DFT results

Within PBEsol on r2SCAN geometries, interstitial O (0.3 Å into the electrode from the electrode's outer plane; nearest its centre are O at 0.0 Å, Ti at 2.0 Å and Ti at 2.1 Å) in a stack of TiN(001)/m-HfO₂(010)/TiN(001) stack with 7.5 extra O atoms per nm² (remark: atoms' shifts narrowly missed their lab check; one small model of the interface; includes a wider rearrangement of the stack; atoms move off their sites) is found to have an initial-state shift in the 2p binding energy of one titanium atom caused by the defect centered 2.0 Å away of -0.05 eV, a defect-induced initial-state Ti 2p binding-energy shift for one atom 2.1 Å from the defect center (lower-valued of 2 site types at that distance) of 0.04 eV, an initial-state Ti 2p core-electron binding energy shift (ΔCEBE) induced by the defect on one atom lying 2.1 Å from its centre, the higher in value of 2 classes at that radius of 0.11 eV, an initial-state shift in the 2p binding energy of one titanium atom caused by the defect centered 2.3 Å away of 0.07 eV, an initial-state shift in the 1s binding energy of one oxygen atom caused by the defect centered 2.5 Å away of 0.42 eV and an initial-state shift in the 1s binding energy of one nitrogen atom caused by the defect centered 2.6 Å away of 0.92 eV.